Calculated properties

Within r²SCAN, Mg3ZrO5 in Pc is found to have a formation energy from the elements of -3.19 eV atom⁻¹.
TlTaS₃ in Pnma was studied in r2SCAN+rVV10, where its net magnetic moment μ equals 0.00 Bohr magnetons per atom.
Within r2SCAN+rVV10, Pt₂CrO₇ in Pm is found to have a formation energy from the elements of -1.03 eV atom⁻¹.
InRuO4 in R-3m was studied in r²SCAN (remark: the magnetic order is undecided), where its largest site-resolved magnetic moment equals 0.54 μ_B, its magnetization equals 0.19 T, its spin polarization ratio at the Fermi energy (absolute value) equals 89 % and its ferromagnetic stabilization energy relative to the lowest competing magnetic order equals 1 meV per magnetic atom.
LaCoHf₂N₄ in C2/m was studied in r²SCAN, where its mean atomic volume equals 13.9 Å^3/atom.
ScTiRuO₆ in Pmn2₁ was studied in r2SCAN+U, where its formation energy from the elements equals -2.59 eV atom⁻¹.
The (1 1 0) face of La₁₄Cr₁₄O₃₉ in C2 was studied in r2SCAN+U, where its surface energy γ equals 1.62 J/m2.
BaC3P3O9NH10 in P-1 was studied in r²SCAN, where its elastic shear modulus equals 17 GPa and its Young's modulus equals 43 GPa.
Within r²SCAN, CsBiMoSe₅ in P1 is found to have a formation energy from the elements of -0.69 eV atom⁻¹.
The (10-15) face of Zr₃Ta₂N₄ in P6₃/mmc was studied in PBEsol, where its surface energy γ equals 2.35 J/m2.
Within r²SCAN, MoMn2C in C2/c is found to have a formation energy from the elements of 0.01 eV atom⁻¹.
Within PET-MAD, harmonic, on a structure that the potential relaxed and DFT didn't, WMo₃N₆ in P6₃/mcm is found to have a lowest zone-center optical phonon frequency (MLIP, imaginary shown as negative) of 99 cm-1, a highest zone-centre mode wavenumber from an ML force field neglecting LO/TO splitting of 760 cm-1, a lowest phonon frequency at cell-doubling wavevectors from a machine-learning potential (negative if imaginary) of 67 cm-1, a frequency of the most unstable phonon mode with a machine-learned interatomic potential (negative, or 0 if all modes are stable) of 0 cm-1, a phonon ω_max (MLIP) of 760 cm-1 and an average vibrational frequency calculated with a machine-learned force field of 412 cm-1.
Within r²SCAN, TaRh3Ge3 in Pnma is found to have a density of 10.49 g/cm³, a signed distance to the hull of all other phases (positive above) of 239 meV atom⁻¹, an atomisation energy per atom of 5.48 eV atom⁻¹ and a DOS at the Fermi level of 0.52 per eV per atom.
Within r2SCAN+U, FeMoO₄ (iron(II) molybdate) in P2₁2₁2 is found to have a mean atomic volume of 10.8 Å^3/atom.
BiGa₂O₅ in P2₁/c was studied in r2SCAN+rVV10, where its formation energy from the elements equals -1.74 eV atom⁻¹.
Within r²SCAN, FeCrS₃ in R3c is found to have a largest altermagnetic splitting between spin-up and spin-down bands of 0.24 eV, an avg. altermagnetic splitting ΔE_avg of 0.041 eV and a stabilization energy of the best altermagnetic state over the best non-altermagnetic state of 69.7 meV per magnetic atom.
BaCaAu₂As₂ in Pnnm was studied in r²SCAN, where its elastic shear modulus equals 32 GPa and its Young's modulus equals 81 GPa.
AgGa₄GeSb₃ in P-43m (start: HSE06) was studied in G0W0 from HSE06 with spin-orbit coupling, where its G0W0 class margin equals 0.56 eV, its E_inv (G0W0, negative for inverted bands) equals -0.56 eV and its lasting inversion energy from one-shot GW equals -0.56 eV.
Ba₂In₂SnN₄ in P2₁/m was studied in r²SCAN, where its net magnetic moment μ equals 0.00 Bohr magnetons per atom.
Within r²SCAN, KNiO₂ in I-42d is found to have a ferromagnetic stabilization energy relative to the lowest competing magnetic order of -187 meV per magnetic atom.
Within r²SCAN, K₄ZnTe₃ in Pmc2₁ (no spin) is found to have a density of 3.25 g/cm³ and an atomisation energy per atom of 2.54 eV atom⁻¹.
The (1 0 3) face of Ba₄Mn₂ScSbO₁₀F in I4₁md was studied in r²SCAN (remark: may be polar), where its surface energy γ equals 1.00 J/m2.
Ni₂FeO₂(BO₃) in Cmcm was studied in r2SCAN+U, where its largest site-resolved magnetic moment equals 3.96 μ_B, its magnetization equals 0.00 T and its ferromagnetic stabilization energy relative to the lowest competing magnetic order equals -68.9 meV per magnetic atom.
Sc₂Fe₂Ge₂C in C2/m was studied in r²SCAN, where its mean atomic volume equals 14.8 Å^3/atom.